Computed values

| crystal | symmetry | case | functional | result |
|---|---|---|---|---|
| Ag3CdTi4Zr4 | I4mm | with the lattice vectors of Zr4Ti4CuAg3 | r²SCAN+SOC | density of states within about 0.4 eV of the Fermi energy 0.785 states/eV per atom |
| CaBaSi4 | P6/mmm | - | HSEsol | density of states within about 0.4 eV of the Fermi energy 0.415 states/eV per atom |
| Co3U | R-3m | +1.5% (0001) biaxial strain | PBEsol+SOC | density of states within about 0.4 eV of the Fermi energy 1.754 states/eV per atom |
| Zn3Au5PdMg3 | Imm2 | +0.5% [100] uniaxial strain | r²SCAN | density of states within about 0.4 eV of the Fermi energy 0.248 states/eV per atom; strain energy E_s 0.187 meV per atom; uniaxial stress (tension positive) 0.360 GPa |
| In3AsSb2 | P-3m1 | P-3m1 ordered phase, 33% dissimilar pairs | r²SCAN | density of states within about 0.4 eV of the Fermi energy 0.507 states/eV per atom |
| Ta4Zr3C7 | R3m | -3% (0001) biaxial strain | vdW-DF-cx | density of states within about 0.4 eV of the Fermi energy 0.270 states/eV per atom |
| CuInSnSe4 | Imma | - | WC | density of states within about 0.4 eV of the Fermi energy 0.300 states/eV per atom |
| Al5NiAgBa | C2/m | -1.5% [010] uniaxial strain | LDA | density of states within about 0.4 eV of the Fermi energy 0.328 states/eV per atom |